At the r²SCAN level, zinc rhodium oxide (ZnRh₂O₄) in Fd3̄m shows a ∂E_g/∂p of 10.6 meV/GPa, a calculated bandgap volume deformation potential α_V of -2.13 eV, a calculated logarithmic volume derivative of the minimum direct bandgap of -2.02 eV and a bulk modulus of 201 GPa.

According to r2SCAN+rVV10, HfTeSe₄ in P2/m has a ∂E_g/∂p of -81.8 meV/GPa, a calculated bandgap volume deformation potential α_V of 2.12 eV, a calculated logarithmic volume derivative of the minimum direct bandgap of 2.12 eV and a bulk modulus of 25.9 GPa.

At the r²SCAN level, Cu₂HfTe₂Se in C2/m shows a ∂E_g/∂p of -58.3 meV/GPa, a calculated bandgap volume deformation potential α_V of 2.70 eV, a calculated logarithmic volume derivative of the minimum direct bandgap of 2.02 eV and a bulk modulus of 46.3 GPa.

At the r²SCAN level, EuSbO₄ in P2₁/c shows a ∂E_g/∂p of 8.3 meV/GPa, a calculated bandgap volume deformation potential α_V of -1.24 eV, a calculated logarithmic volume derivative of the minimum direct bandgap of -1.18 eV, a normalized volume derivative of the magnetic moment, (V/M)(dM/dV) of 0.14 and a bulk modulus of 150 GPa.